r²SCAN+U gives AgCu5Ge5BO18 (P1) a volume of 16.4 Å³/atom.

r2SCAN gives Mo2Pd (P-1) a formation energy of 0.01 eV/atom.